DFT results

[r2SCAN ΔSCF on r2SCAN+rVV10 geometries] bare NiAl(110), N atom (bonded to 2 C and Si, and to Al of the surface) of intact adsorbed SiH2(NMe2)2, coverage 1.08 per nm² (remark: not checked against measurements): core-level N 1s binding-energy shift (relative to N bonded to 2 C and Si in gaseous SiH2(NMe2)2, after adding the adsorbate-free surface's work function) = 0.15 eV, initial-state part of the N 1s shift (relative to N bonded to 2 C and Si in gaseous SiH2(NMe2)2, after adding the adsorbate-free surface's work function) = 2.61 eV, final-state (screening) part of the N 1s shift (relative to N bonded to 2 C and Si in gaseous SiH2(NMe2)2, after adding the adsorbate-free surface's work function) = -2.46 eV